DFT results

compound & system & functional & remark & d$_{min}$(C_ads-Hf_surf) [Å] & largest-magnitude change in C-O bond length on adsorption (signed) [Å] \\
\hline
CO adsorbed on fluorinated monoclinic HfO2(001), with 7.6 bridging F per nm² & coverage 0.95 per nm², intact & r²SCAN+rVV10 & one of several forms of this termination; the surface is metastable, as it has a lower form & 2.51 & -0.006 \\